Simulation summary

Measurements on Se (P3121) find a band gap of 1.79 eV (hexagonal (grey, metallic), 300 K). At the HSE06+D3 level, trigonal elemental selenium (P3121) shows a theoretical band gap of 2.10 eV.

According to PBEsol+U, CdBa2O3 (Immm) has a harmonic average of the effective mass of holes over crystal directions of 1.219 mₑ.